r2SCAN run on Rh5Ge2Si (Pbam) finished: EFG Vzz (Ge) = 10.8 ×10²¹ V/m², asymmetry parameter η of the Ge EFG tensor = 0.03, absolute value of eQV_zz/h at the germanium nucleus = 51.0 MHz, highest zero-field quadrupole resonance frequency of the Ge nuclei = 8.50 MHz, EFG Vzz (Si) = 3.47 ×10²¹ V/m², asymmetry parameter η of the Si EFG tensor = 0.47
r2SCAN run on GaSnAsO6 (P-31c) finished: density of states effective mass for electrons = 0.23 m0, 300 K effective density of conduction-band states NC = 2.8e+18 cm⁻³, splitting between the lowest and second-lowest conduction bands = 2.86 eV, effective mass of a hole (m*h) = 4.5 m0, hole density-of-states effective mass = 12 m0, hole effective density of states (Nv) at 300 K = 1e+21 cm⁻³